Calculations on a dilute solid solution of cobalt in monoclinic TiNb2 (C2/m, #12) with r²SCAN yield a solution energy of Co of -0.29 eV, an enthalpy of solution of Co at saturation of 0.52 eV and a misfit volume of Co of -8.1 Å^3. Calculations on a dilute solid solution of cobalt in monoclinic ScHf5N4 (C2/m, #12) with r²SCAN yield a solution energy of Co of 1.98 eV, an enthalpy of solution of Co at saturation of 2.80 eV and a misfit volume of Co of 12.2 Å^3.